{"formula": "C dangling bond with three Si neighbors and an added F atom near the polar 4H-SiC/SiO2 interface in model 2", "case": "4H-SiC(000-1) C-face/SiO2, interface no. 2, 0.9 Å on the semiconductor side", "xc": "r2SCAN", "remark": "one site in one model; the site was built around H, so may be tight; a lower structure may be missing; not checked against measurements", "passivation reaction energy (negative if exothermic) exchanging atoms with F2 molecules (Fermi level at mid-gap of 4H-SiC) [eV]": -2.75, "passivation reaction energy (negative if exothermic) from HF, releasing 1/2 H2 (Fermi level at mid-gap of 4H-SiC) [eV]": 0.07}
{"formula": "CH(a) → C(a) + H(a) over the Al/Ru-terminated RuAl(110) facet", "xc": "rev-vdW-DF2", "remark": "this method missed its lab check", "activation barrier from the adsorbed reactant [eV]": 0.95}
{"formula": "H in place of one Si atom 2.3 Å below the Mo/Si-terminated tetragonal MoSi2(110) surface", "case": "H sits at the side of the vacancy, whose formation is included", "xc": "r2SCAN+rVV10 on rescaled rev-vdW-DF2 geometries", "remark": "the same calculation in rev-vdW-DF2 missed its lab check on pure metals", "substitution energy (H taken from gaseous ½ H2, Si returned to solid Si) [eV]": 2.79, "segregation energy (from the like site 4.5 Å deep, negative if this site is favored) [eV]": 0.42}
{"formula": "ceria (CeO2)", "sg": "Fm-3m", "case": "Rh on Ce's site", "xc": "HSE06", "distance from the Rh atom to its nearest neighbour, O (charge -2) [Å]": 1.96, "displacement of the Rh atom from the lattice site (charge -2) [Å]": 1.18, "distance from the Rh atom to its nearest neighbour, O (charge -3) [Å]": 2.02, "displacement of the Rh atom from the lattice site (charge -3) [Å]": 1.36}
{"formula": "4H-CSi", "sg": "P6_3mc", "case": "Si-site K (K_{Si}), 4H, Si(k) site, charge state +1, 2 unpaired electrons, free-carrier scattering neglected, directionally averaged", "xc": "r2SCAN + T-matrix and Boltzmann transport", "remark": "this method missed its lab check on dopants that give free carriers; the defect's scattering is probably a little low; leaves out scattering by the defect's spin or reorientation; rough, as it's largely extrapolated to long waves", "lattice thermal conductivity at 300 K (1e21 defects/cm³) [W/(m K)]": 57.4}
{"formula": "hexagonal La2O3", "case": "La-site C (C_{La}), total magnetization (μB): 3 for q = +4, 2 for q = +3, metastable minimum for q = +3", "xc": "HISS + one-dimensional multiphonon theory with HSE06 coupling", "remark": "it has rearranged away from the named sites; the same atoms are lower as another defect; the spin is unsure; the host also self-traps holes; the repulsion is overstated; such values missed their lab check badly, and real capture can be far faster", "direct multiphonon capture cross-section at 300 K (hole capture at charge +3) [cm²]": 6e-20}
{"formula": "anatase (001) surface of TiO2, hydroxylated with 4.7 terminal OH per nm²", "case": "band of the Ti-O stretch of OH bonded to Ti (mixed with the bend of OH bonded to Ti; torsion of OH bonded to Ti; the higher in wavenumber of 2 such; 4 modes per cell), cell covering 1.3 square nanometres", "xc": "r2SCAN+rVV10", "remark": "such values missed their lab check in r2SCAN+rVV10; the real surface's full reconstruction is left out", "harmonic wavenumber (intensity-weighted mean) [cm-1]": 824, "harmonic wavenumber with D in place of H [cm-1]": 702}
{"formula": "step Al(C2H5)2* + CuI* → Al(C2H5)2I* + Cu* on the η2-CuAl(001) surface terminated by Al/Cu (setting b < c < a)", "xc": "harmonic transition-state theory on r2SCAN+rVV10//rev-vdW-DF2", "remark": "the same calculation in rev-vdW-DF2 missed its lab check on barriers", "log10 of the forward rate constant in s⁻¹ (200 °C, per site at unit coverages)": 3.4, "log10 of the forward rate constant in s⁻¹ (300 °C, per site at unit coverages)": 5.0, "log10 of the forward rate constant in s⁻¹ (400 °C, per site at unit coverages)": 6.1, "log10 of the backward rate constant in s⁻¹ (300 °C, per site at unit coverages)": 8.6}